DFT results

When 1-octanethiol adsorbed on pristine Ru(0001) (1.57 nm² periodic slab model) is calculated with r2SCAN+rVV10 (remark: crowded by its periodic images), the shortest S–Ru distance between the molecule and the surface (S in the molecule, Ru in the surface) is 2.30 Å and the net Bader charge of the adsorbed molecule is -0.07 e.